Simulation summary

Task: estimate the DFT (r2SCAN) result for the (110) surface of BaCaZnAs2 [Cmc21] (8.4 Å film) (remark: doubtful: it includes the strain energy of another functional's geometry).
Answer: surface energy 0.87 J/m2

Q: What does mBEEF give for ScTeZr (100) [#129] (12.2 Å slab) (remark: doubtful: it includes the strain energy of another functional's geometry)?
A: The surface energy is 1.04 J/m2.

Q: What does WC give for Cl₃I₂In₅ (100) [#12] (19.0 Å slab) (remark: doubtful: it includes the strain energy of another functional's geometry)?
A: The surface energy is 0.10 J/m2.

Task: estimate the DFT (PBEsol) result for CsGaSe₂ (001) [#15] (11.3 Å slab).
Answer: surface energy 0.36 J/m2